[r2SCAN-D4//ωB97X-D3(BJ)] MoOBr⁻ + Cl dissociation channel of electron attachment to an isolated MoOClBr molecule (remark: not checked against measurements; a ground state's spin is unsure): minimum energy thermochemically required for the reaction at 0 K = 3.16 eV
[PBE0-D3(BJ)//ωB97X-D3(BJ)] electron-induced dipolar dissociation of gaseous WCl₅(OH) into Cl⁻ and WCl₄(OH)⁺ (remark: not checked against measurements): minimum energy thermochemically required for the reaction at 0 K = 6.95 eV
[PBE0-D3(BJ)//ωB97X-D3(BJ)] electron-induced dipolar dissociation of gaseous SnH₃(SiH₃) into H⁻ and SnH₂(SiH₃)⁺ (remark: not checked against measurements): minimum energy thermochemically required for the reaction at 0 K = 9.64 eV
[CCSD(T)//ωB97X-D3(BJ)] gas-phase electron-impact dissociative ionization SnO + e⁻ → O⁺ + Sn + 2e⁻ (remark: not checked against measurements; a large triples correction; an atom's spin-orbit lowering may be too small): minimum energy thermochemically required for the reaction at 0 K = 18.98 eV
[CCSD(T)//ωB97X-D3(BJ)] the gas-phase ion-pair formation e⁻ + Ni(NH3) → Ni⁻ + NH3⁺ + e⁻ (remark: not checked against measurements; a ground state's spin is unsure): minimum energy thermochemically required for the reaction at 0 K = 9.75 eV
[PBE0-D3(BJ)//ωB97X-D3(BJ)] gas-phase dissociative ionization e⁻ + 1,4-C6H4(NH2)2 → C6H6N (SMILES Nc1cc[c]cc1) + NH2⁺ + 2 e⁻, parent molecule: 1,4-diaminobenzene: minimum energy thermochemically required for the reaction at 0 K = 15.46 eV
[ωB97M-V//ωB97X-D3(BJ)] SH⁺ + PCl₂ + 2e⁻ fragmentation channel of gas-phase PCl₂(SH) under electron impact (remark: not checked against measurements): minimum energy thermochemically required for the reaction at 0 K = 13.05 eV
[PBE0-D3(BJ)//ωB97X-D3(BJ)] gas-phase ion-pair formation e⁻ + Sn(tBu)(NMe2)3 → Sn(NMe2)3⁻ + tBu⁺ + e⁻ (remark: not checked against measurements): minimum energy thermochemically required for the reaction at 0 K = 6.64 eV
[B2GP-PLYP-D3(BJ)//ωB97X-D3(BJ)] gas-phase ion-pair formation e⁻ + GeHEt → GeH⁻ + C2H5⁺ + e⁻ (remark: not checked against measurements): minimum energy thermochemically required for the reaction at 0 K = 9.52 eV
[CCSD(T)//ωB97X-D3(BJ)] the gas-phase dissociative ionization e⁻ + CHF2CH2 → CHF2 + CH2⁺ + 2 e⁻, parent molecule: 2,2-difluoroethyl radical (remark: not checked against measurements): minimum energy thermochemically required for the reaction at 0 K = 14.70 eV
[ωB97M-V//ωB97X-D3(BJ)] gas-phase ion-pair formation e⁻ + HfCl3(NHMe) → HfCl3⁻ + NHMe⁺ (rearranged) + e⁻ (remark: not checked against measurements): minimum energy thermochemically required for the reaction at 0 K = 9.02 eV
[B2GP-PLYP-D3(BJ)//ωB97X-D3(BJ)] the gas-phase dissociative electron attachment e⁻ + BiCl → Bi⁻ + Cl (remark: not checked against measurements): minimum energy thermochemically required for the reaction at 0 K = 2.01 eV
[ωB97M-V//ωB97X-D3(BJ)] gas-phase ion-pair formation e⁻ + acnac → CH3C(O)CHC(CH3)N⁺ (rearranged) + CH3⁻ + e⁻, parent molecule: the neutral radical of the 4-methylamino-3-penten-2-onato ligand (remark: not checked against measurements): minimum energy thermochemically required for the reaction at 0 K = 8.66 eV
[r2SCAN-D4//ωB97X-D3(BJ)] gas-phase ion-pair formation e⁻ + MeSO3H → CH2SO2OH⁺ (as loosely held pieces) + H⁻ + e⁻, parent molecule: methanesulfonic acid (remark: not checked against measurements; DFT may falsely share the charge between the ion's pieces): minimum energy thermochemically required for the reaction at 0 K = 10.69 eV
[r2SCAN-D4//ωB97X-D3(BJ)] electron-induced dipolar dissociation of gaseous SiHFClI into H⁻ and SiFClI⁺ (remark: not checked against measurements): minimum energy thermochemically required for the reaction at 0 K = 10.90 eV
[r2SCAN-D4//ωB97X-D3(BJ)] the gas-phase ion-pair formation e⁻ + S(OH)(OEt) → S(OEt)⁺ + OH⁻ + e⁻ (remark: not checked against measurements): minimum energy thermochemically required for the reaction at 0 K = 9.89 eV
[B2GP-PLYP-D3(BJ)//ωB97X-D3(BJ)] the gas-phase dissociative ionization e⁻ + CH2ClI → CH2I + Cl⁺ + 2 e⁻ (remark: this method's mean absolute error is over its lab check's limit): minimum energy thermochemically required for the reaction at 0 K = 16.17 eV
[ωB97M-V//ωB97X-D3(BJ)] TaCl₅⁻ + C₂H₄⁺ ion-pair channel of gas-phase TaCl₅(C₂H₄) under electron impact (remark: not checked against measurements): minimum energy thermochemically required for the reaction at 0 K = 7.81 eV
[ωB97M-V//ωB97X-D3(BJ)] the gas-phase ion-pair formation e⁻ + SF5Br → SF4Br⁺ (as loosely held pieces) + F⁻ + e⁻ (remark: not checked against measurements): minimum energy thermochemically required for the reaction at 0 K = 9.37 eV
[ωB97M-V//ωB97X-D3(BJ)] the gas-phase dissociative ionization e⁻ + W(CO)5(PH3) → W(CO)4(PH3)⁺ + CO + 2 e⁻ (remark: not checked against measurements; far from the other functionals): minimum energy thermochemically required for the reaction at 0 K = 9.26 eV
[CCSD(T)//ωB97X-D3(BJ)] dissociative ionization of gaseous CFCl₂I into CFClI + Cl⁺ + 2 e⁻ by electron impact: minimum energy thermochemically required for the reaction at 0 K = 16.04 eV
[B2GP-PLYP-D3(BJ)//ωB97X-D3(BJ)] the gas-phase ion-pair formation e⁻ + SnMe(OH) → SnMe⁺ + OH⁻ + e⁻ (remark: not checked against measurements): minimum energy thermochemically required for the reaction at 0 K = 8.92 eV
[r2SCAN-D4//ωB97X-D3(BJ)] the gas-phase dissociative ionization e⁻ + Ru(CO)4(PMe3) → Ru(CO)4⁺ + PMe3 + 2 e⁻ (remark: not checked against measurements): minimum energy thermochemically required for the reaction at 0 K = 9.73 eV
[PBE0-D3(BJ)//ωB97X-D3(BJ)] fragmentation of a free SrCl molecule into Sr⁺ + Cl⁻ by inelastic electron scattering (remark: not checked against measurements): minimum energy thermochemically required for the reaction at 0 K = 6.45 eV